Calculated properties

According to r2SCAN+rVV10, I-covered InP(110) at a coverage of 12.2 I atoms/nm², starting from the clean surface (cell area 1.47 nm²) (remark: a lower structure may exist; a rebuilt layer, which a real surface needn't reach) has a Bader charge before modification (mean), lifted surface In bonded to 3 added I of 0.87 e, a final mean Bader charge on lifted surface In with 3 bonds to added I of 1.07 e, an In–P bond length before modification, averaged over the intact back bonds of raised surface In bonded to 3 added I of 2.509 Å and an avg. In–P backbond length, post-modification (intact bonds only, raised surface In with 3 added I attached) of 2.641 Å.
According to r2SCAN+rVV10, initially clean rutile GeO₂(110) with 2.8 adsorbed HF molecules per nm² (cell area 1.07 nm²) (remark: sensitive to the slab's thickness) has a mean Bader charge before modification of surface O bonded to 1 H of the added atoms of -1.23 e, a mean Bader charge of surface O bonded to 1 added H, after modification of -1.24 e, an initial mean bond distance to back-bonded Ge neighbours, intact bonds, for surface O that takes up 1 added H of 1.787 Å and a final mean length of surviving O–Ge back bonds at surface O coordinated by 1 added H of 1.922 Å.
At the r2SCAN+rVV10 level, Y₂O₃(111) (bixbyite phase, hydroxylated, 3.1 μ-OH/nm²) + 4.1 adsorbed HCl/nm² (cell area 1.94 nm²) (remark: a rebuilt layer, which a real surface needn't reach) shows a Bader charge before modification (mean), lifted surface O bonded to 1 added H of -1.35 e and a final mean Bader charge on lifted surface O with 1 bonds to added H of -1.20 e.
At the r2SCAN+rVV10 level, F-adsorbed Ag(111) (θ = 3.5 F/nm², initially adsorbate-free surface) (cell area 0.86 nm²) shows a mean Bader charge before modification of surface Ag bonded to 1 F of the added atoms of -0.02 e, a mean Bader charge of surface Ag bonded to 1 added F, after modification of 0.19 e, a pre-modification average Ag–Ag back-bond distance (bonds that remain unbroken) at surface Ag sites that bind 1 added F of 2.881 Å and a final mean length of surviving Ag–Ag back bonds at surface Ag coordinated by 1 added F of 2.885 Å.
According to r2SCAN+rVV10, rutile SnO₂(110), initially clean, with 3.1 adsorbed H per nm² (cell area 1.29 nm²) (remark: a rebuilt layer, which a real surface needn't reach; electrons probably enter the slab's conduction band, so it's sensitive to the cell and method; sensitive to the slab's thickness) has a mean Bader charge before modification of surface O bonded to 1 H of the added atoms of -1.25 e, a mean Bader charge of surface O bonded to 1 added H, after modification of -1.25 e, an initial mean bond distance to back-bonded Sn neighbours, intact bonds, for surface O that takes up 1 added H of 2.005 Å and a final mean length of surviving O–Sn back bonds at surface O coordinated by 1 added H of 2.132 Å.
According to r2SCAN+rVV10, the (11-20) face of 4H-SiC, initially bare, after uptake of 1.9 Br per square nanometre (cell area 1.07 nm²) has a mean Bader charge before modification of surface Si bonded to 1 Br of the added atoms of 2.76 e, a mean Bader charge of surface Si bonded to 1 added Br, after modification of 2.87 e, an initial mean bond distance to back-bonded C neighbours, intact bonds, for surface Si that takes up 1 added Br of 1.796 Å and a final mean length of surviving Si–C back bonds at surface Si coordinated by 1 added Br of 1.871 Å.
At the r2SCAN+rVV10 level, diamond(111), with one H on each top C atom, after replacing 4.6 H per nm² by Cl (cell area 0.88 nm²) shows a mean Bader charge before modification of surface C bonded to 1 Cl of the added atoms of 0.02 e, a mean Bader charge of surface C bonded to 1 added Cl, after modification of 0.09 e, a pre-modification average C–C back-bond distance (bonds that remain unbroken) at surface C sites that bind 1 added Cl of 1.532 Å and a final mean length of surviving C–C back bonds at surface C coordinated by 1 added Cl of 1.534 Å.
According to r2SCAN+rVV10, Cl-adsorbed Ta(110) (θ = 19.6 Cl/nm², initially adsorbate-free surface) (cell area 0.92 nm²) (remark: a rebuilt layer, which a real surface needn't reach) has a mean Bader charge before modification of surface Ta bonded to 1 Cl of the added atoms of 0.05 e, a mean Bader charge of surface Ta bonded to 1 added Cl, after modification of 0.17 e, a pre-modification average Ta–Ta back-bond distance (bonds that remain unbroken) at surface Ta sites that bind 1 added Cl of 2.835 Å and a final mean length of surviving Ta–Ta back bonds at surface Ta coordinated by 1 added Cl of 2.850 Å.
According to r2SCAN+rVV10, O-adsorbed Ir(111) (θ = 15.7 O/nm², initially adsorbate-free surface) (cell area 0.76 nm²) (remark: a rebuilt layer, which a real surface needn't reach) has a Bader charge before modification (mean), lifted surface Ir bonded to 5 added O of -0.07 e, a final mean Bader charge on lifted surface Ir with 5 bonds to added O of 1.83 e, an avg. d(Ir–Ir) of intact backbonds before modification (lifted surface Ir bound to 5 added O) of 2.711 Å and a ⟨d_Ir–Ir⟩ of intact back bonds on the modified surface (lifted surface Ir bearing 5 added O) of 2.992 Å.
At the r2SCAN+rVV10 level, O-adsorbed Au(111) (θ = 10.3 O/nm², initially adsorbate-free surface) (cell area 0.87 nm²) (remark: a rebuilt layer, which a real surface needn't reach) shows a Bader charge before modification (mean), lifted surface Au bonded to 2 added O of -0.04 e, a final mean Bader charge on lifted surface Au with 2 bonds to added O of 0.54 e, an avg. d(Au–Au) of intact backbonds before modification (lifted surface Au bound to 2 added O) of 2.899 Å and a ⟨d_Au–Au⟩ of intact back bonds on the modified surface (lifted surface Au bearing 2 added O) of 3.035 Å.
At the r2SCAN+rVV10 level, Cl-terminated Ge(100)-(2×1) (one Cl on each dimer atom) after adsorption of 18.8 O per nm² (cell area 1.28 nm²) (remark: a rebuilt layer, which a real surface needn't reach) shows a mean Bader charge before modification of surface Ge bonded to 2 O of the added atoms of 0.07 e, a mean Bader charge of surface Ge bonded to 2 added O, after modification of 1.29 e, a pre-modification average Ge–Ge back-bond distance (bonds that remain unbroken) at surface Ge sites that bind 2 added O of 2.458 Å and a final mean length of surviving Ge–Ge back bonds at surface Ge coordinated by 2 added O of 2.437 Å.
According to r2SCAN+rVV10, F-covered HfN(100) at a coverage of 1.2 F atoms/nm², starting from the clean surface (cell area 0.81 nm²) has a mean Bader charge before modification of surface Hf bonded to 1 F of the added atoms of 2.04 e, a mean Bader charge of surface Hf bonded to 1 added F, after modification of 2.40 e, an initial mean bond distance to back-bonded N neighbours, intact bonds, for surface Hf that takes up 1 added F of 2.238 Å and a final mean length of surviving Hf–N back bonds at surface Hf coordinated by 1 added F of 2.288 Å.
According to r2SCAN+rVV10, W(110), with half a layer of O in threefold hollows (2×1), after adsorbing 14.2 F per nm² (1.13 nm² cell) (remark: a rebuilt layer, which a real surface needn't reach) has a mean Bader charge before modification of surface W bonded to 1 F of the added atoms of 0.54 e, a mean Bader charge of surface W bonded to 1 added F, after modification of 0.81 e, a mean interatomic distance prior to modification along the retained back-bonds to O and W neighbours, for surface W later bound to 1 newly introduced F of 2.585 Å and a mean bond distance ⟨r⟩ after surface treatment for the surviving backbonds to O and W of a surface W atom with 1 newly attached F of 2.574 Å.
At the r2SCAN+rVV10 level, Br-substituted α-Al₂O₃(1-102) (initially bare, 6.6 O replaced per nm², 2 Br per replaced O) (cell area 1.22 nm²) (remark: a rebuilt layer, which a real surface needn't reach) shows a mean Bader charge before modification of surface Al bonded to 1 Br of the added atoms of 2.59 e, a mean Bader charge of surface Al bonded to 1 added Br, after modification of 2.54 e, an initial mean bond distance to back-bonded O neighbours, intact bonds, for surface Al that takes up 1 added Br of 1.916 Å and a final mean length of surviving Al–O back bonds at surface Al coordinated by 1 added Br of 1.770 Å.
At the r2SCAN+rVV10 level, the clean TiO₂-terminated tetragonal SrTiO₃(001) surface after substitution of 2.5 O nm⁻² by 2 Cl each (cell area 1.21 nm²) shows a mean Bader charge before modification of surface Ti bonded to 1 Cl of the added atoms of 2.29 e, a mean Bader charge of surface Ti bonded to 1 added Cl, after modification of 2.26 e, an initial mean bond distance to back-bonded O neighbours, intact bonds, for surface Ti that takes up 1 added Cl of 1.920 Å and a final mean length of surviving Ti–O back bonds at surface Ti coordinated by 1 added Cl of 1.941 Å.
According to r2SCAN+rVV10, F-covered GaN(0001) having three F atoms for each four uppermost Ga, at an adsorbed HF coverage of 1.0 nm⁻² (cell area 1.05 nm²) (remark: the polar slab has an unscreened field) has a mean Bader charge before modification of surface Ga bonded to 1 F of the added atoms of 1.79 e, a mean Bader charge of surface Ga bonded to 1 added F, after modification of 1.84 e, an average bond length d_avg of unbroken back bonds to F and N (pre-modification, surface Ga that bonds to 1 added F) of 1.943 Å and an average length of intact back bonds to F and N after modification, for surface Ga bonded to 1 added F of 1.977 Å.